Calculated properties

LaLuSc₂O₆ in P3̄m1, No. 164
functional: DFT (PBE)
formation energy: -3.44 eV atom⁻¹

Sc₅In₂N₇ in C2/m, No. 12
functional: SevenNet-l3i5 (machine-learned potential)
formation energy: -1.30 eV atom⁻¹

NiAg₃Al₃ in Cm, No. 8
functional: DFT (PBE)
formation energy: -0.19 eV atom⁻¹

Sr₂FeBiO₆ in Fm3̄m, No. 225
functional: r2SCAN meta-GGA
remark: not the ground state; doubtful: it includes the strain energy of another functional's geometry
formation energy: -2.07 eV atom⁻¹

SnP in F-43m
functional: r2SCAN meta-GGA
remark: doubtful: it includes the strain energy of another functional's geometry
formation energy: 0.26 eV atom⁻¹

Ni₄TiGeO₈ in F4̄3m, No. 216
functional: RPBE
remark: not the ground state; doubtful: it includes the strain energy of another functional's geometry
formation energy: -1.28 eV atom⁻¹

Ge3Si2C3 in P3m1
functional: DFT (PBEsol)
formation energy: 1.05 eV atom⁻¹

HfWSe₄, isolated sheet
functional: DFT (PBE)
formation energy: -0.77 eV atom⁻¹

Ge₂BiScO₅ in P3m1, No. 156
functional: SCAN
remark: doubtful: it includes the strain energy of another functional's geometry
formation energy: -1.63 eV atom⁻¹

PtTa₂P₃F₃ in Cm, No. 8
functional: PBE+D3(BJ)
formation energy: -1.17 eV atom⁻¹

LiCrAsI in P3m1, No. 156
functional: MACE-MPA-0 (machine-learned potential)
formation energy: -0.38 eV atom⁻¹

Pb4S3Se in R-3m
functional: PET-MAD-S 1.6 (machine-learned potential)
formation energy: -0.70 eV atom⁻¹

Th₂MnN₃ in C2/m, No. 12
functional: MACE-MPA-0 (machine-learned potential)
formation energy: -1.42 eV atom⁻¹

SiGe7 in Pmm2
functional: r2SCAN meta-GGA
formation energy: 0.00 eV atom⁻¹

ordered WS₁.₅Te₀.₅ in P3m1, No. 156
functional: DFT (PBE)
remark: doubtful: it includes the strain energy of another functional's geometry
formation energy: -0.59 eV atom⁻¹

HfIrSi in P6̄2m, No. 189
functional: DFT (PBEsol)
formation energy: -1.10 eV atom⁻¹

In₃AlP₃As in P3m1, No. 156
functional: PET-MAD-S 1.6 (machine-learned potential)
formation energy: -0.43 eV atom⁻¹

LiFe₆Ge₃Si in R3m, No. 160
functional: DFT (PBEsol)
remark: doubtful: it includes the strain energy of another functional's geometry
formation energy: -0.24 eV atom⁻¹

Ag₄SrCS in P6̄m2, No. 187
functional: DFT (PBEsol)
formation energy: 0.50 eV atom⁻¹

ordered Ga₀.₈₇₅Al₀.₁₂₅Bi in P4̄m2, No. 115
functional: rSCAN
remark: doubtful: it includes the strain energy of another functional's geometry
formation energy: -0.02 eV atom⁻¹

Na₂YAgBr₆ in Fm3̄m, No. 225
functional: r2SCAN+rVV10
remark: doubtful: it includes the strain energy of another functional's geometry
formation energy: -1.66 eV atom⁻¹

Sr₂AlNbO₆ in P4/mmm, No. 123
functional: DFT (PBEsol)
formation energy: -3.07 eV atom⁻¹

KLaZr₂O₆ in Pmm2, No. 25
functional: MACE-MPA-0 (machine-learned potential)
formation energy: -3.31 eV atom⁻¹

ScInO3 in R32, R32 order with 88% unlike pairs
functional: MACE-MPA-0 (machine-learned potential)
formation energy: -2.68 eV atom⁻¹

Cs₂Co₂O₃ in Pnma, No. 62
functional: PBE+U
formation energy: -1.39 eV atom⁻¹

LuAlZr₂O₇ in Imma, No. 74
functional: r2SCAN meta-GGA
formation energy: -3.24 eV atom⁻¹

TaCuAl₂ in I4̄m2, No. 119
functional: DFT (PBEsol)
formation energy: -0.10 eV atom⁻¹

ordered InSe₀.₆₂₅S₀.₃₇₅ in P3m1, No. 156
functional: PET-OMat-S+D3(BJ) (machine-learned potential)
formation energy: -0.53 eV atom⁻¹

Mg2SnGeO4 in Cm
functional: DFT (PBE)
remark: doubtful: it includes the strain energy of another functional's geometry
formation energy: -1.63 eV atom⁻¹

ordered ZnS₀.₅Se₀.₅ in R3m, No. 160
functional: DFT (PBEsol)
formation energy: -0.73 eV atom⁻¹

NaCl-type CdSe
functional: PBE+D3(BJ)
formation energy: -0.49 eV atom⁻¹
measured: CdSe (P63mc): formation enthalpy -32.6 kcal/mol (300 K)

Lu₈CoIn₃ in P6₃mc, No. 186
functional: DFT (PBE)
formation energy: -0.36 eV atom⁻¹